DFT results

Compound  Symmetry  Case  Method  Formation energy [eV]
tetragonal Pt3In5  P4/nmm  neutral Pt vacancy, Pt-rich  r²SCAN  0.47
monoclinic RuIrSbTeS2  P2_1  neutral Te vacancy, Te-rich  r²SCAN+rVV10  4.27
monoclinic La2PdGe  P2_1/m  neutral Pd vacancy, Pd-rich  r²SCAN  1.82
orthorhombic perovskite GdGaO3  -  neutral Ga vacancy, Ga-rich  r²SCAN  9.21
cubic PbBe4TiO7  F-43m  neutral O vacancy, O-rich  r²SCAN  6.63
WSi2N4  P63/mmc  neutral N vacancy, N-rich  r²SCAN  5.12
tetragonal Cs8PdI6  P4/mmm  neutral I vacancy, I-rich  r²SCAN+rVV10  3.41
orthorhombic K3BiPa2O9  Cmmm  neutral O vacancy, O-rich  r²SCAN  1.79
CaZn3Ti4O12  Im-3  neutral O vacancy, O-rich  r²SCAN  5.54
tetragonal CsIn2GaSb2Te2  I-4m2  neutral In vacancy, In-rich  r²SCAN+rVV10  2.64
BaZn2B3As2N3  P321  neutral N vacancy, N-rich  r²SCAN  7.44
tetragonal BaIrIn6  P4/mmm  neutral Ba vacancy, Ba-rich  r²SCAN  3.02